Computed values

crystal; case; method; theoretical smallest direct gap [eV]
rock salt SrPo; (001)-oriented surface, 6.8-Å-thick slab; r²SCAN; 2.398